PET-OMat-S (machine-learned potential) run on Ca6NiAs2 in P-62m, (10-10) surface, 20.4 Å film finished: surface energy = 0.35 J/m²
PET-MAD-S 1.6 (machine-learned potential) run on In4NP2As in Cm, no. 8, (010) surface, 8.0 Å film finished: surface energy = 0.59 J/m²